First-principles data

formula & space group & case & functional & remark & result \\
\hline
ordered PbSe$_{0.8}$Te$_{0.2}$ & No. 166 & -2% equibiaxial strain in (0001) & DFT-PBEsol & without LO-TO splitting & top zone-centre optical mode 150 cm^-1 \\
Pd2AgAs & Fm-3m & - & HISS & - & electronic density of states near the Fermi level (within about 0.2 eV) 0.285 states/eV per atom; average band velocity magnitude at E$_F$ 9.484 10⁵ m/s \\
Rh2In2Sn & P-3m1 & +3% biaxial strain in the (0001) plane, other dimensions held & DFT-HSE06 & - & calculated band gap E$_g$ 0.0 eV \\
Mg1 Pb2 Sn1 Te4 & No. 160 & -2% equibiaxial strain in (11$\bar{2}$0) & DFT-r2SCAN & without LO-TO splitting & top zone-centre optical mode 215 cm^-1 \\